First-principles data

HSE12s predicts that ZrTeS$_2$ (Pm, #6) (+3% (001) biaxial strain) has a calculated minimum direct band gap of 1.060 eV.
DFT (PBEsol) predicts that iron palladium boride (FePdB$_2$) (Imma, #74) (opposite spins on successive (010) layers) has a D(E) averaged from about 0.4 eV below to about 0.4 eV above E$_F$ of 0.509 states/eV per atom, a largest on-site spin moment of 0.927 μB and a ΔE relative to the FM-initialized calculation of -4.40 meV per Fe atom.
DFT-LDA gives C4H4FN3O (P21/c) a calculated minimum direct band gap of 3.271 eV.
vdW-DF-cx gives tin zinc selenide (SnZnSe$_2$) (P3m1, #156) a calculated minimum direct band gap of 0.454 eV.
HSE06 hybrid DFT gives silver copper chloride (AgCuCl$_6$) (R-3, #148) (remark: doubtful) a calculated band gap of 0.34 eV.
r²SCAN+D3(BJ) gives C8H6N2O2Te4 (P-1) an average volume per atom of 14.6 Å³/atom.
DFT (PBEsol) predicts that ZrSi$_4$C$_5$ (R3m, #160) has a hole effective mass m$_h$* harmonically averaged over directions of 0.334 m0.
HISS gives VCo$_3$ intermetallic (P6$_3$/mmc, #194) (+3% biaxial (0001) strain at constant perpendicular cell length) a calculated band gap of 0.00 eV.
OFR2 gives calcium zinc germanide (CaZnGe) (P6$_3$/mmc, #194) a D(E) averaged from about 0.2 eV below to about 0.2 eV above E$_F$ of 0.201 states/eV per atom.
SG4 gives Zn$_5$Be$_2$S$_5$Se$_2$ (R3m, #160) an electron band mass of 0.18 m0.
vdW-DF-cx gives BaLa$_2$Ir intermetallic (R-3m, #166) (-0.5% (0001) biaxial strain) a D(E) averaged from about 0.2 eV below to about 0.2 eV above E$_F$ of 0.935 states/eV per atom, a strain energy per atom of 0.366 meV atom⁻¹ and an average in-plane normal stress (+ tensile, − compressive) of -0.349 GPa.
DD-RSH-CAM predicts that KBrI6 (R-3m) has a calculated band gap of 2.32 eV.
MN15 gives Be2Si2P3As (P1) (P1 order with 58% unlike pairs) a calculated band gap of 2.57 eV.
DFT (PBEsol) predicts that InSbSeTe$_2$ (C2, #5) (lattice fixed to that of BiSbSeTe$_2$) has a ⟨d$_{NN}$⟩ of 2.797 Å and a mean distance d$_{avg}$ of the 4 nearest atoms from the In site of 2.880 Å.
HSE06+D3 predicts that LiH$_3$NCl (P2$_1$, #4) has a volumetric mass density of 1.420 g cm⁻³, a ⟨d$_{NN}$⟩ of 1.406 Å, a lattice parameter along the a axis of 3.811 Å, a unit cell dimension b of 5.508 Å, a lattice parameter c of 6.789 Å and a β (conventional cell) of 102.9 deg.
r2SCAN meta-GGA gives Na$_6$AsPS$_8$ (Pm, #6) (under uniaxial strain of +1% in the [001] direction) a strain energy per atom of 0.162 meV atom⁻¹ and a uniaxial normal stress (compression negative) of 0.200 GPa.
r2SCAN meta-GGA gives Hf$_4$CN$_3$ (C2/c, #15) a lattice parameter along the a axis of 11.14 Å, a unit cell dimension b of 6.427 Å, a lattice parameter c of 5.560 Å, a volumetric mass density of 13.59 g cm⁻³, a ⟨d$_{NN}$⟩ of 2.253 Å and a β (conventional cell) of 109.4 deg.
r2SCAN meta-GGA predicts that MoPt$_2$TeSe$_5$ (Cm, #8) (remark: doubtful: it relaxed to a cell whose proportions differ from the given one's by over 8%) has a bulk modulus B$_0$ of 27 GPa.
GLLB-SC gives α-calcium difluoride (+3% biaxial (110) strain at constant perpendicular cell length) an electron band mass of 0.62 m0.
r²SCAN+D3(BJ) predicts that zinc bismuth sulfide (ZnBi$_2$S$_4$) (P-3m1, #164) has a calculated minimum direct band gap of 0.641 eV.
HSE06 hybrid DFT predicts that hafnium zirconium oxide (Hf$_2$ZrO) (Cc, #9) (+1% (001) biaxial strain) has an average volume per atom of 17.7 Å³/atom.
EAM (force field) predicts that Pd$_8$Ni$_3$Pt intermetallic (P1, #1) (under uniaxial strain of +0.8% in the [100] direction) has a strain energy per atom of 0.338 meV atom⁻¹ and a uniaxial normal stress (compression negative) of 0.967 GPa.
HSE06 hybrid DFT predicts that Hg$_4$PbSe$_2$Te$_3$ (I-4m2, #119) has a calculated band gap of 0.50 eV.
PET-OMat-S (machine-learned potential) predicts that AgZnTe2 (I-42d) has an E$_f$ of -0.20 eV/atom.